Simulation summary

Calculations on the (0001) surface of Y4RhZn2Al [R-3m] (ending in Zn over Y) with r2SCAN yield a work function of 3.90 eV.